## AlB₃N₄ in P4̄3m, cubic
DFT (r2SCAN) results
remark: without LO-TO splitting
highest zone-center phonon: 1045 cm-1

## Sc₂ZnGeO₆ in R3, rhombohedral
SevenNet-0 (machine-learned potential) results
formation energy: -2.56 eV/atom